a-HfO2 on a-In2O3, O atom (bonded to 1 H at 1.00 Å, 1 Hf at 2.22 Å and 2 In at 2.31 to 2.35 Å; bonded to the added H; 0.7 Å into the amorphous In2O3 from the interface) at interstitial H (charge +1; 1.0 Å into the amorphous In2O3 from the interface) in a stack
functional: HSE06 ΔSCF
remark: atoms' shifts narrowly missed their lab check; one small model of the interface
EB − ⟨EB⟩ for O 1s (average taken inside the amorphous In2O3 without the defect): 1.46 eV

monoclinic Ga2O3, Be substitutional on Ga complexed with a Cl substitutional on O, charge 0, on the Ga site with 4 O at 1.84 to 1.87 Å and the O site with 3 Ga at 1.84 to 1.94 Å, atom: O with 1 Be at 1.63 Å and 3 Ga at 2.04 to 2.06 Å, 1.6 Å from the defect
functional: HSE06 ΔSCF on r²SCAN geometries
remark: such values missed their lab check
O 1s XPS chemical shift vs. the equivalent site in the defect-free crystal: -0.39 eV
O 1s core-level shift with respect to the site-averaged pristine bulk value: -0.28 eV

alpha-Al2O3, La substitutional on Al complexed with a Zr substitutional on Al, charge +1, atom: O with 2 Al at 1.86 to 1.87 Å, 1 Zr at 2.09 Å and 1 La at 2.54 Å, 2.1 Å from the defect
functional: HSE06 ΔSCF on r²SCAN geometries
remark: such values missed their lab check
O 1s core-level shift (CLS) referenced to the ideal bulk crystal: -0.04 eV

TaN(001)/a-Al2O3/TaN(001) stack, O atom (bonded to 3 Al at 1.74 to 1.90 Å; 3.6 Å into the amorphous Al2O3 from the electrode's outer plane) in a stack
functional: PBEsol ΔSCF on r²SCAN geometries
remark: atoms' shifts narrowly missed their lab check; one small model of the interface; the stack has a lower, rebuilt form; the shift's zero is unsure by a few tenths of an eV
O 1s BE shift (reference: mean peak position in amorphous Al2O3, 3–5.5 Å from the metal): -0.30 eV
initial-state shift of the oxygen 1s binding energy from its average in the amorphous Al2O3 at distances of 3 to 5.5 Å from the metal: -0.26 eV
screening contribution to the O 1s binding energy shift relative to the average at 3–5.5 Å from the metal in amorphous Al2O3: -0.04 eV

amorphous In-Ga mixed oxide with a molar In-to-Ga ratio of 2:1, O atom (neighbours Ga at 1.91 Å (which has 4 O), Ga at 1.98 Å (5 O), In at 2.28 Å (6 O), In at 2.32 Å (6 O)), defect-free, quenched sample 7
functional: LAK ΔSCF on r²SCAN geometries
remark: not checked against measurements; a learned potential made the glass
O 1s core-level shift (CLS) from the mean O binding energy in the pristine film: 0.79 eV

SiO2 on (001) silicon (model 3), O atom (bonded to 2 Si at 1.62 to 1.64 Å with an angle of 144°; 4.1 Å from the defect's centre; 0.6 Å into the amorphous SiO2 from the interface) at a Si vacancy with added H (charge 0; spin moment 1 μB; 3.0 Å into the Si from the interface) in a stack
functional: HSE06 ΔSCF
remark: atoms' shifts narrowly missed their lab check; one small model of the interface; the mean of any spin-split line; atoms move off their sites
defect-induced shift in the O 1s binding energy of the same atom: 0.04 eV

dimerized Si(100) (2×1) fully covered by OH/H pairs, one per dimer, with the OH groups in line along one side of the row, O atom (in CH2O; bonded to C, and to Si of the surface) of reacted HCHO (inserted into a surface Si-Si bond), coverage 0.85 per nm²
functional: HSE06 ΔSCF on r²SCAN+rVV10 geometries
remark: not checked against measurements; the surface is metastable, as it has a lower form; other products may be lower
O 1s binding energy minus that of O bonded to C in gaseous HCHO: -3.20 eV

amorphous Ga-Zn mixed oxide with a molar Ga-to-Zn ratio of 2:1, O atom (neighbours Ga at 1.82 Å (which has 4 O), Ga at 1.92 Å (5 O), Ga at 1.94 Å (4 O); 2.7 Å from the defect) at an O vacancy (charge 0; the missing O was bonded to 2 Ga and 1 Zn; nearest metals Zn at 1.5 Å, Ga at 1.6 Å, Ga at 1.8 Å, Ga at 3.1 Å and Ga at 3.3 Å)
functional: HSE06 ΔSCF on r²SCAN geometries
remark: not checked against measurements; a learned potential made the glass
O 1s core-level shift (CLS) from the mean O binding energy in the pristine film: -0.08 eV

amorphous Al2O3 on amorphous SiO2, O atom (bonded to 3 Al at 1.78 to 1.80 Å; 2.3 Å from the defect's centre; 2.8 Å into the amorphous Al2O3 from the interface) at an O vacancy (charge +1; spin moment 1 μB; 2.6 Å into the amorphous Al2O3 from the interface) in a stack
functional: PBEsol ΔSCF on HSE06 geometries
remark: atoms' shifts narrowly missed their lab check; one small model of the interface; the mean of any spin-split line; not converged with the cell's size
defect-induced shift in the O 1s binding energy of the same atom: 0.70 eV

amorphous Ga-Zn oxide (Ga:Zn = 5:1), O atom (neighbours Ga at 1.88 Å (which has 4 O), Ga at 1.90 Å (5 O), Ga at 1.91 Å (4 O); 2.16 Å from the defect) at an O vacancy (charge +2; the missing O was bonded to 2 Ga and 1 Zn; nearest metals Ga at 2.1 Å, Ga at 2.5 Å, Zn at 2.6 Å, Ga at 2.9 Å and Ga at 3.3 Å)
functional: LAK ΔSCF on r²SCAN geometries
remark: not checked against measurements; a learned potential made the glass; includes a lasting rearrangement of the glass; without the cell's charged background, about 0.2 eV higher per unit of positive charge
O 1s core-level shift (CLS) from the mean O binding energy in the pristine film: 0.91 eV

OH-terminated amorphous InGaZnO4 (6.9 OH nm⁻²), O atom (in C6H15O3Ti; bonded to H and Ti; accepting an H bond from O) of the adsorbed product of the step O-Ti(OiPr)3* + H2O → O-Ti(OH)(OiPr)2* + iPrOH (earlier: Ti(OiPr)4 binds at O-H and loses OiPr as iPrOH), coverage 0.86 per nm²
functional: HSE06 ΔSCF on r²SCAN+rVV10 geometries
remark: not checked against measurements; one small patch, and a learned potential made the glass; the surface is metastable, as it has a lower form; the product may have lower forms
oxygen 1s core-electron binding energy shift (ΔCEBE) from O bonded to 2 H in gaseous H2O: -3.96 eV

amorphous Si3N4 surface bearing 4.3 F nm⁻² and 4.3 NH nm⁻², O atom (in O2; bonded to O, and to N of the surface) of reacted O2 (split into O (on N) and O (on Si)), coverage 0.86 per nm²
functional: r²SCAN ΔSCF on r²SCAN+rVV10 geometries
remark: not checked against measurements; one small patch, and a learned potential made the glass; the surface is metastable, as it has a lower form; other products may be lower; less sure, as electrons probably drifted into a level that the hole pulls down
oxygen 1s core-electron binding energy shift (ΔCEBE) from O bonded to 2 H in gaseous H2O: -1.21 eV
final-state contribution to the O 1s core-level shift relative to O bonded to 2 H in gas-phase H2O: -3.93 eV

baddeleyite-type HfO2, Ba substitutional on Hf complexed with a Sn substitutional on Hf, charge -2, atom: O with 1 Sn at 1.95 Å, 1 Hf at 2.02 Å and 1 Ba at 2.39 Å, 1.9 Å from the defect
functional: PBEsol ΔSCF on r²SCAN geometries
remark: such values missed their lab check
O 1s XPS chemical shift vs. the equivalent site in the defect-free crystal: -0.78 eV
O 1s core-level shift with respect to the site-averaged pristine bulk value: -1.02 eV

amorphous In-Ga-Zn oxide (In:Ga:Zn = 2:1:1), O atom (neighbours Ga at 1.79 Å (which has 4 O), Ga at 1.89 Å (5 O), In at 2.13 Å (6 O); 3.44 Å from the defect) at an O vacancy holding two H (charge 0; as two H on metals; the missing O was bonded to 1 In, 2 Ga and 1 Zn; nearest metals Ga at 1.7 Å, Zn at 1.8 Å, In at 2.2 Å, Ga at 3.1 Å and In at 3.7 Å)
functional: HSE06 ΔSCF on r²SCAN geometries
remark: not checked against measurements; a learned potential made the glass
O 1s core-level shift (CLS) from the mean O binding energy in the pristine film: -0.31 eV

a-La2O3 on a-HfO2, O atom (bonded to 4 La at 2.25 to 3.15 Å; 6.3 Å from the defect's centre; 4.9 Å into the amorphous La2O3 from the other interface) at an O vacancy (charge +2; 3.5 Å into the amorphous La2O3 from the interface) in a stack
functional: PBEsol ΔSCF on HSE06 geometries
remark: atoms' shifts narrowly missed their lab check; one small model of the interface; includes a wider rearrangement of the stack
defect-induced shift in the O 1s binding energy of the same atom: 0.15 eV
initial-state contribution to the O 1s core-level shift relative to the same atom without the defect: 0.15 eV
O 1s ΔBE, final-state part (with defect minus without, same atom): 0.00 eV

OH-terminated amorphous Ta2O5 (4.7 OH nm⁻²), O atom (in C2H3O2; bonded to C; accepting an H bond from O) of reacted acetic acid (split into C2H3O2 (on Ta) and H (on O)), coverage 0.79 per nm²
functional: HSE06 ΔSCF on r²SCAN+rVV10 geometries
remark: not checked against measurements; one small patch, and a learned potential made the glass; the surface is metastable, as it has a lower form; other products may be lower
O 1s binding energy minus that of O bonded to C in gaseous AcOH: -1.92 eV